First-principles data

With r²SCAN+rVV10, we obtain for SbSiTe4 in P-3 a density ρ of 5.64 g/cc, an E_hull (compound itself excluded from the hull) of 51 meV/atom, an E_coh of 3.00 eV/atom and a total DOS at the Fermi energy of 0.23 per eV per atom.

Calculations on KNaNdTaO5 in P4/nmm with r²SCANh yield a density ρ of 5.74 g/cc and an E_hull (compound itself excluded from the hull) of -21 meV/atom.

Calculations on Li5Cr6O12 in C2/c with r²SCAN+U yield a density ρ of 4.30 g/cc, an E_hull (compound itself excluded from the hull) of 29 meV/atom and a total DOS at the Fermi energy of 0.08 per eV per atom.

Calculations on Na2FeAlMo2O10 in P3m1 with r²SCAN+U yield a density ρ of 3.81 g/cc and an E_hull (compound itself excluded from the hull) of 78 meV/atom.

Calculations on Ru4Si3 in Pnma with DFT (r2SCAN) yield a density ρ of 9.13 g/cc, an E_hull (compound itself excluded from the hull) of 11 meV/atom, an E_coh of 6.15 eV/atom and a total DOS at the Fermi energy of 0.39 per eV per atom.

With DFT (r2SCAN), we obtain for PbGeF6 in R-3 a density ρ of 5.53 g/cc, an E_hull (compound itself excluded from the hull) of 20 meV/atom and an E_coh of 4.16 eV/atom.

Calculations on Mg2NiB2 in P4/mbm with DFT (r2SCAN) yield a density ρ of 3.83 g/cc, an E_hull (compound itself excluded from the hull) of 229 meV/atom, an E_coh of 4.09 eV/atom and a total DOS at the Fermi energy of 0.29 per eV per atom.

With r²SCAN+U, we obtain for RbAgFeF6 in Imma a density ρ of 4.14 g/cc.

Calculations on MnAlN2 in I-42d with DFT (r2SCAN) yield a density ρ of 4.18 g/cc, an E_hull (compound itself excluded from the hull) of 189 meV/atom, an E_coh of 5.02 eV/atom and a total DOS at the Fermi energy of 0.09 per eV per atom.

Calculations on Ca2Fe3RuGe4 in P1 with DFT (r2SCAN) yield a density ρ of 6.11 g/cc, an E_hull (compound itself excluded from the hull) of 32 meV/atom, an E_coh of 4.37 eV/atom and a total DOS at the Fermi energy of 0.30 per eV per atom.

Calculations on RbAgNiF6 in F-43m with r²SCAN+U yield a density ρ of 4.54 g/cc and an E_hull (compound itself excluded from the hull) of 64 meV/atom.

Calculations on La2NbO5 in P21/c with DFT (r2SCAN) yield a density ρ of 6.85 g/cc, an E_hull (compound itself excluded from the hull) of 61 meV/atom and an E_coh of 6.97 eV/atom.

With DFT (r2SCAN), we obtain for In2WN4 in P4122 (non-spin-polarized) a density ρ of 8.51 g/cc and an E_coh of 4.65 eV/atom.

Calculations on Sb4As2Te3 in P-3m1 with r²SCAN+rVV10 yield a density ρ of 6.52 g/cc, an E_hull (compound itself excluded from the hull) of 41 meV/atom, an E_coh of 2.79 eV/atom and a total DOS at the Fermi energy of 0.03 per eV per atom.

With r²SCAN+U+rVV10, we obtain for NiSbO(PO4) in P-1 a density ρ of 5.03 g/cc and an E_hull (compound itself excluded from the hull) of 58 meV/atom.

With r²SCAN+U, we obtain for Fe2HfO5 in P-1 a density ρ of 6.33 g/cc.

Calculations on Ni2FeGaMo2O8 in Pmma with r²SCAN+U yield a density ρ of 6.05 g/cc and an E_hull (compound itself excluded from the hull) of 17 meV/atom.

With r²SCAN+rVV10, we obtain for HgIn2Te2 in P-3m1 a density ρ of 6.19 g/cc, an E_hull (compound itself excluded from the hull) of 103 meV/atom and an E_coh of 2.46 eV/atom.

Calculations on Y2ZrN2S2 in P21/c with r²SCAN+rVV10 yield a density ρ of 4.71 g/cc, an E_hull (compound itself excluded from the hull) of 22 meV/atom and an E_coh of 6.51 eV/atom.

With DFT (r2SCAN), we obtain for MgSc2S4 in Cmmm a density ρ of 2.88 g/cc, an E_hull (compound itself excluded from the hull) of 121 meV/atom and an E_coh of 5.02 eV/atom.

Calculations on ZnTe in P4/nmm with r²SCAN+rVV10 yield a density ρ of 5.82 g/cc and an E_coh of 2.49 eV/atom. In the lab, ZnTe (F-43m) shows a density of 5.64 g/cm³ (300 K). In the lab, ZnTe (ZnS type, F-43m) shows a cohesive energy of 109 kcal/mol, or 2.36 eV per atom (atomization enthalpy at 298 K, thermochemical cycle).

Calculations on CuNbPtS4 in I-4 with DFT (r2SCAN) yield a density ρ of 4.98 g/cc, an E_hull (compound itself excluded from the hull) of 189 meV/atom and an E_coh of 4.60 eV/atom.

With r²SCAN+rVV10, we obtain for Sr2RuIO6 in P-1 a density ρ of 5.39 g/cc, an E_hull (compound itself excluded from the hull) of 37 meV/atom, an E_coh of 4.82 eV/atom and a total DOS at the Fermi energy of 0.10 per eV per atom.

With r²SCAN+rVV10, we obtain for TeS2 in P21/c (non-spin-polarized) a density ρ of 4.07 g/cc and an E_coh of 2.83 eV/atom.